First-principles data

Compound; Space group; Theory; Result
AuAgSr; P-6m2; r²SCAN; "nearest neighbours (Ag–Au) 2.74 Å; nearest neighbours (Sr–Au) 3.39 Å"
EuZn; Pm-3m; r²SCAN; nearest neighbours (Eu–Zn) 3.22 Å
Sc3Zr3FeTe2; P-62m; r²SCAN; "nearest neighbours (Zr–Fe) 2.63 Å; nearest neighbours (Sc–Te) 3.03 Å"
uranyl divanadate; P2₁/c; r²SCAN; "nearest neighbours (V–O) 1.67 Å; nearest neighbours (U–O) 1.76 Å"
Zn₂₂Ni₃; C2/m; r²SCAN; "nearest neighbours (Ni–Zn) 2.45 Å; nearest neighbours (Zn–Zn) 2.48 Å"
HgCuNa₂Br₆; P1; r2SCAN+rVV10; "nearest neighbours (Cu–Br) 2.43 Å; nearest neighbours (Hg–Br) 2.52 Å; nearest neighbours (Na–Br) 2.85 Å"
Pd12In3Sb; P4/mmm; r²SCAN; "nearest neighbours (Pd–In) 2.81 Å; nearest neighbours (Pd–Pd) 2.82 Å; nearest neighbours (Pd–Sb) 2.82 Å"
GaAuTi₄C₂; P-6m2; r²SCAN; "nearest neighbours (Ti–C) 2.11 Å; nearest neighbours (Ti–Ga) 2.82 Å; nearest neighbours (Ti–Au) 2.86 Å"